Calculated properties

At the r2SCAN meta-GGA level, LaP5 in P21/m shows a formation energy of -0.69 eV per atom.